Computed values

VOBr2 (Immm), spins alternating (001) planes | DFT (LDA) (remark: doubtful: it includes the strain energy of another functional's geometry) | energy relative to the ferromagnetically initialized configuration 4.22 meV per V atom